| Compound | Space group | Theory | Remark | Second-order elastic constant C11 [GPa] | Second-order elastic constant C12 [GPa] | Second-order elastic constant C13 [GPa] | Second-order elastic constant C33 [GPa] | Second-order elastic constant C44 [GPa] |
|---|---|---|---|---|---|---|---|---|
| Mn6NaZnN2 | P4/mmm | SevenNet-0 (machine-learned potential) | - | 131.1 | 23.50 | 56.57 | 167.6 | -13.64 |
| tetragonal SrFeSiO₂ | No. 123 | PET-OMat-S (machine-learned potential) | - | 111.1 | 98.11 | 24.97 | 177.1 | -27.83 |
| trigonal GaBAsSb | No. 156 | LDA | doubtful: the cell is unstable against strain in DFT | 135.2 | 70.02 | 44.42 | 76.59 | -19.84 |
| rhombohedral LiBiO₃ (lithium bismuthate) | No. 148 | MACE-MPA-0 (machine-learned potential) | - | 149.6 | 69.43 | 13.41 | 71.79 | 0.64 |